Computed values

- amorphous GaZnO_x (Ga/Zn = 2/1), non-defective: HSE06 on r2SCAN geometries (remark: such values missed their lab check; a learned potential made the glass) mean size of the quadrupole coupling C_Q of ⁶⁷Zn, highest of 8 quenched samples 26.0 MHz, 1σ scatter of the mean quadrupole coupling constant magnitude C_Q of ⁶⁷Zn over 8 quenched samples 2.0 MHz, gallium-71 mean absolute C_Q (average of 8 quenched samples) 16.6 MHz, mean size of the quadrupole coupling C_Q of ⁷¹Ga, lowest of 8 quenched samples 15.6 MHz, gallium-71 mean absolute C_Q (max of 8 quenched samples) 17.4 MHz, 1σ sample-to-sample spread in the mean absolute ⁷¹Ga quadrupolar coupling constant C_Q across 8 quenched samples 0.8 MHz
- amorphous In-Ga-Zn oxide (In:Ga:Zn = 10:1:1), 6 Zn atoms, defect-free, quenched sample 7: r2SCAN with semicore states (remark: such values missed their lab check; a learned potential made the glass) absolute zinc-67 quadrupolar coupling C_Q averaged over all zinc atoms 28.2 MHz